DFT results

1. Sr- and Mo-codoped o-HfO2 (Pca2₁), Sr at 3.12% and Mo at 3.12% of the cation sublattice, mechanically free, single Hf30SrMoO64 SQS, monodomain, long axis as 1, polarization as 3, sign of P taken from the fluorite reference: LDA (remark: not checked against measurements) piezoelectric tensor component d33 -2.7 pm/V, piezoelectric tensor component d31 -2.6 pm/V, piezoelectric tensor component d32 -1.6 pm/V, piezoelectric tensor component d15 -1.8 pm/V, piezoelectric tensor component d24 8.4 pm/V, substrate-clamped piezoelectric response d33,f along c -4.12 pm/V
2. S-substituted polar orthorhombic ZrO2 (Pca2_1) with S on 1.56% of the anion sites, zero external stress, Zr32O63S periodic cell, one domain, index 1 for the long axis and 3 for the polar axis, pointing along P relative to fluorite: r2SCAN (remark: not checked against measurements) piezoelectric tensor component d33 -2.3 pm/V, piezoelectric tensor component d31 -3.7 pm/V, piezoelectric tensor component d32 -3.2 pm/V, piezoelectric tensor component d15 -3.8 pm/V, piezoelectric tensor component d24 9.1 pm/V, substrate-clamped piezoelectric response d33,f along c -4.37 pm/V
3. Be and Si co-doped wurtzite GaN (4.17% and 4.17% of cation sites, respectively), σ = 0, monodomain, single SQS configuration, Ga44Be2Si2N48: HSE06 (remark: the same calculation in r2SCAN+rVV10 missed its lab check) piezoelectric tensor component d33 2.4 pm/V, piezoelectric tensor component d31 -1.2 pm/V, piezoelectric tensor component d15 -2.6 pm/V, substrate-clamped piezoelectric response d33,f along c 1.80 pm/V
4. polar orthorhombic (Pca21) ZrO2 with Y on 3.12% of the cation sites and Cl on 1.56% of the anion sites, stress-free, one quasi-random Zr31YO63Cl cell, single domain, axis 1 the long one and 3 along the polarization as counted from fluorite: r2SCAN+rVV10 (remark: not checked against measurements) piezoelectric tensor component d33 -2.9 pm/V, piezoelectric tensor component d31 -2.6 pm/V, piezoelectric tensor component d32 -3.2 pm/V, piezoelectric tensor component d15 -3.2 pm/V, piezoelectric tensor component d24 8.0 pm/V, substrate-clamped piezoelectric response d33,f along c -4.73 pm/V
5. La- and W-codoped o-ZrO2 (Pca2₁), La at 12.5% and W at 6.25% of the cation sublattice, mechanically free, single Zr26La4W2O64 SQS, monodomain, long axis as 1, polarization as 3, sign of P taken from the fluorite reference: r2SCAN+rVV10 (remark: not checked against measurements) piezoelectric tensor component d33 -4.9 pm/V, piezoelectric tensor component d31 -5.7 pm/V, piezoelectric tensor component d32 -0.4 pm/V, piezoelectric tensor component d15 -3.4 pm/V, piezoelectric tensor component d24 10.0 pm/V, substrate-clamped piezoelectric response d33,f along c -6.61 pm/V